Simulation summary

| Formula | Symmetry | System | Method | Remark | ¹⁴N HFC principal value Aii (lowest in magnitude) [MHz] | ¹⁴N principal hyperfine coupling constant (middle by magnitude) [MHz] | A(¹⁴N) principal value (largest in magnitude) [MHz] | Part of the ¹⁴N hyperfine constant a_iso due to core-electron spin polarization [MHz] |
|---|---|---|---|---|---|---|---|---|
| 4H-silicon carbide | - | interstitial N atom, 4H polytype, charge 0, spin 1/2, about Cs symmetry, nucleus: N with 1 C at 1.37 Å and 2 Si at 1.69 to 1.71 Å, part of the defect, 1.37 Å from the atom with the most spin | hybrid DFT (HSE06) | - | -6.46 | -6.64 | 6.79 | -3.48 |
| Si2N2O (disilicon dinitride oxide) | Cmc2_1, No. 36 | complex of a missing Si atom and F incorporated on the O sublattice, charge -1, spin 1, about C1 symmetry, nucleus: N with 2 Si at 1.64 to 1.65 Å, 3.1 Å from the atom with the most spin | hybrid DFT (HSE06) | - | 19.3 | 19.5 | 30.5 | -3.42 |
| ferroelectric orthorhombic hafnium oxide | - | N incorporated on the O sublattice, charge 0, spin 1/2, on the O site with 3 Hf at a mean 2.10 Å, about C1 symmetry, nucleus: N with 3 Hf at 2.10 to 2.18 Å, part of the defect and with the most spin | hybrid DFT (HSE06) | the electron may be partly the host's own | -17.9 | -18.5 | 92.8 | -37.4 |
| wurtzite aluminum nitride | P6_3mc, No. 186 | complex of a missing N atom and C incorporated on the N sublattice, charge +1, spin 1/2, about Cs symmetry, nucleus: N with 4 Al at 1.89 to 1.92 Å, 3.7 Å from the atom with the most spin | hybrid DFT (HSE06) | - | 4.43 | 4.50 | 9.62 | -1.55 |
| wurtzite gallium nitride | - | Ga-on-N antisite defect, charge +1, spin 3/2, about C3v symmetry, nucleus: N with 4 Ga at 1.92 to 1.96 Å, 3.26 Å from the atom with the most spin, mean of 9 alike | hybrid DFT (HSE06) | - | 3.97 | 3.98 | 7.85 | -1.14 |
| β-silicon nitride | - | Pt incorporated on the Si sublattice, charge -1, spin 1/2, about C1 symmetry, nucleus: N with 2 Si at 1.66 to 1.67 Å and 1 Pt at 1.97 Å, 1.97 Å from the atom with the most spin | hybrid DFT (HSE06) | - | 0.87 | 1.15 | 9.97 | -2.44 |
| c-boron nitride | - | nitrogen–boron divacancy, charge -1, spin 1/2, about Cs symmetry, nucleus: N with 3 B at 1.47 to 1.49 Å, 2.74 Å from the atom with the most spin, mean of 2 alike | hybrid DFT (HSE06) | - | 7.40 | 7.47 | 23.3 | -4.96 |
| theta-alumina | - | N incorporated on the O sublattice, charge +2, spin 1/2, on the O site with 3 Al at a mean 1.83 Å, about C1 symmetry, nucleus: N with 1 O at 1.38 Å and 2 Al at 1.91 to 2.08 Å, part of the defect and with the most spin | hybrid DFT (HSE06) | - | -6.61 | -8.23 | 105 | -36.9 |
| α-quartz silica | P3_221, No. 154 | complex of an interstitial F atom and N incorporated on the O sublattice, charge +1, spin 1/2, about C1 symmetry, nucleus: N with 1 F at 1.33 Å and 2 Si at 1.84 to 1.85 Å, part of the defect and with the most spin | hybrid DFT (HSE06) | - | -5.10 | -6.58 | 122 | -42.3 |